Computed values

The (11-2) surface of Nd5Pd2O12 (space group C2/m) was studied in r2SCAN, where its work function equals 5.53 eV.